Simulation summary

r2SCAN+U gives Ce2OCl3 (space group C2/m) an average QTAIM atomic volume of Ce of 21.4 Å^3, an average QTAIM atomic volume of O of 14.3 Å^3 and an average QTAIM atomic volume of Cl of 31.0 Å^3. r2SCAN gives rubidium metaphosphate (space group Cmcm) an average QTAIM atomic volume of Rb of 28.3 Å^3, an average QTAIM atomic volume of P of 2.9 Å^3 and an average QTAIM atomic volume of O of 19.0 Å^3. r2SCAN gives Y<sub>2</sub>Cu<sub>3</sub>Ga<sub>4</sub>Al (space group P-4m2) an average QTAIM atomic volume of Y of 15.9 Å^3, an average QTAIM atomic volume of Cu of 16.8 Å^3, an average QTAIM atomic volume of Ga of 19.7 Å^3 and an average QTAIM atomic volume of Al of 10.5 Å^3. r2SCAN+rVV10 gives KFe(CO)<sub>3</sub>(CN)<sub>3</sub> (space group R-3) an average QTAIM atomic volume of K of 20.4 Å^3, an average QTAIM atomic volume of Fe of 7.9 Å^3, an average QTAIM atomic volume of C of 10.3 Å^3, an average QTAIM atomic volume of O of 20.5 Å^3 and an average QTAIM atomic volume of N of 24.0 Å^3. r2SCAN gives orthorhombic P5 U1 Y4 (space group Immm) an average QTAIM atomic volume of Y of 15.1 Å^3, an average QTAIM atomic volume of U of 20.8 Å^3 and an average QTAIM atomic volume of P of 29.5 Å^3. r2SCAN predicts that Y<sub>2</sub>ScIn<sub>2</sub> (space group P4/mbm) has an average QTAIM atomic volume of Y of 19.2 Å^3, an average QTAIM atomic volume of Sc of 19.8 Å^3 and an average QTAIM atomic volume of In of 39.4 Å^3. r2SCAN gives MgRu<sub>2</sub>Sn (space group P4/mmm) an average QTAIM atomic volume of Mg of 5.0 Å^3, an average QTAIM atomic volume of Ru of 20.5 Å^3 and an average QTAIM atomic volume of Sn of 16.3 Å^3. r2SCAN+rVV10 predicts that CaZnPBr (space group R-3m) has an average QTAIM atomic volume of Ca of 13.3 Å^3, an average QTAIM atomic volume of Zn of 14.0 Å^3, an average QTAIM atomic volume of P of 27.2 Å^3 and an average QTAIM atomic volume of Br of 38.8 Å^3.